DFT results

Crystal, Case, Functional, Remark, s-like net spin within the atom's PAW radius [electrons], np↑ − np↓ within the atomic PAW sphere [electrons], Spin-up minus spin-down d occupation in the atom's PAW sphere [electrons]
amorphous InGaZnO4 (cooled at 270 K/ps), "In atom (neighbours O at 2.10, 2.13, 2.15 and 2.17 Å; nearest metal Zn at 3.15 Å; 1.93 Å from the defect) with the most spin in its sphere at an O vacancy (charge +1; the missing O was bonded to 2 In, 1 Ga and 1 Zn; nearest metals In at 1.9 Å, Zn at 2.3 Å, In at 2.8 Å, Ga at 3.3 Å and Ga at 3.4 Å)", HSE06 on r²SCAN geometries, a learned potential made the glass; it may ionize in a larger cell; this form is never the stable one in HSE06, 0.170, 0.077, 0.007